## α-cristobalite SiO2(101) with 4.9 single silanols per nm², surface O atom (bonded to Si, and to Hf of the adsorbate; 0.4 Å below the adsorbate-free surface's top heavy atom) beside the adsorbed product of the step O-Hf(C5H5)(NMe2)2* + iPrOH → O-Hf(C5H5)(NMe2)(OiPr)* + HNMe2 (earlier: HfCp(NMe2)3 binds at O-H and loses NMe2 as HNMe2), coverage 0.61 per nm²
HSE06 ΔSCF on r²SCAN+rVV10 geometries results
remark: its lab check passed, but had no case like this; the product may have lower forms
core-level O 1s binding energy (from the vacuum level of the adsorbate-free surface, calibrated to one measured line): 536.47 eV
core-level O 1s binding-energy shift (relative to the substrate's own line): -1.48 eV